First-principles data

[r2SCAN on HSE06 geometries] wurtzite AlN, Al-site Ti adjacent to Al-site Zr (TiAl–ZrAl), charge 0, spin 1, about Cs symmetry, nucleus: N with 2 Al at 1.83 Å, 1 Zr at 2.03 Å and 1 Ti at 2.10 Å, 2.1 Å from the atom with the most spin (remark: the ground state is unsure): quadrupolar coupling constant C_Q for nitrogen-14 = -1.02 MHz, spin density integrated over the atom's Voronoi cell = 0.092 electrons
[r2SCAN on HSE06 geometries] h-BN (#194), B-site Be adjacent to B-site Si (BeB–SiB), at the measured lattice, charge +1, spin 1/2, about C1 symmetry, nucleus: N with 3 B at 1.44 to 1.48 Å, 2.51 Å from the atom with the most spin: quadrupolar coupling constant C_Q for nitrogen-14 = -0.28 MHz, spin density integrated over the atom's Voronoi cell = 0.044 electrons
[r2SCAN on HSE06 geometries] wurtzite GaN, Ga-site Mo (MoGa), charge +1, spin 1, about C3v symmetry, nucleus: N with 3 Ga at 1.98 Å and 1 Mo at 2.02 Å, 2.02 Å from the atom with the most spin: quadrupolar coupling constant C_Q for nitrogen-14 = -0.23 MHz, spin density integrated over the atom's Voronoi cell = 0.076 electrons
[r2SCAN on HSE06 geometries] β-Si3N4 (#176), Si-site C adjacent to Si-site Ti (CSi–TiSi), charge -1, spin 1/2, about Cs symmetry, nucleus: N with 1 C at 1.34 Å, 1 Si at 1.71 Å and 1 Ti at 1.99 Å, 1.99 Å from the atom with the most spin (remark: the sign means little, as η is near 1): quadrupolar coupling constant C_Q for nitrogen-14 = 3.22 MHz